First-principles data

| Formula | System | Theory | Remark | Result |
|---|---|---|---|---|
| Cl at the S site of monolayer PdS2 in the pentagonal phase (free-standing) | - | r2SCAN+rVV10 with spin–orbit coupling | such values missed their lab check | (+/0) thermodynamic transition level above the valence band edge -0.61 eV; (+/0) thermodynamic transition level below the conduction band edge 2.02 eV; ε(+1/0) − E_vac -6.36 eV; (0/-) thermodynamic transition level above the valence band edge 1.28 eV; (0/-) thermodynamic transition level below the conduction band edge 0.13 eV; ε(0/-1) − E_vac -4.46 eV |
| Be–Cr pair (neutral atoms, isolated) | lowest state found, E(AB) − E(A) − E(B) | scalar-relativistic LDA | not checked against measurements | pair potential V(r) at r = 0.3 Å 892.4 eV; pair potential V(r) at r = 0.35 Å 609.3 eV; pair potential V(r) at r = 0.4 Å 432.3 eV; pair potential V(r) at r = 0.45 Å 317.4 eV; pair potential V(r) at r = 0.5 Å 239.0 eV; pair potential V(r) at r = 0.6 Å 139.9 eV |
| W native oxide, modeled as a-WO3 with 4.1 OH/nm² | reaction O-H* + MoO2(acac)2 → O-MoO(OH)(acac)2* (MoO2(acac)2 = bis(acetylacetonato)dioxomolybdenum), in-plane cell area 1.46 nm² | optB88-vdW//r2SCAN+rVV10 | not checked against measurements; one patch of a glass that a learned potential made | adsorbed-product state energy with respect to the isolated reactants -0.94 eV |
| a 4-atom Ni cluster on hydroxylated α-Al2O3(0001), with 15.3 bridging OH per nm² | lowest form found, unreacted with the surface | rev-vdW-DF2 | the same calculation in r2SCAN+rVV10 missed its lab check; may include a change of the surface itself; the program warned about an electronic state; a cluster changed between flat and heaped in this method; the flat form isn't level | cluster binding energy per atom with respect to atoms in vacuum (> 0 if bound) 2.67 eV |